w-AlN, gallium-titanium pair (Ga_Al–Ti_Al), charge 0, spin 1/2, about C1 symmetry, nucleus: Al with 4 N at 1.88 to 1.90 Å, 3.03 Å from the atom with the most spin | r²SCAN on HSE06 geometries (remark: the isotropic part lacks core polarization) | isotropic ²⁷Al hyperfine coupling a: 22.2 MHz | axial ²⁷Al hyperfine coupling b (A∥ = a + 2b): 0.80 MHz
theta-Al2O3, magnesium-silicon pair (Mg_Al–Si_Al), charge +1, spin 1/2, on the Al site with 4 O at a mean 1.77 Å and the Al site with 6 O at a mean 1.93 Å, about C1 symmetry, nucleus: Al with 4 O at 1.73 to 1.83 Å, 1.83 Å from the atom with the most spin | HSE06 (remark: HSE06, which gave the structure, may spread the hole too far; the isotropic part lacks core polarization) | isotropic ²⁷Al hyperfine coupling a: -22.8 MHz | axial ²⁷Al hyperfine coupling b (A∥ = a + 2b): 1.25 MHz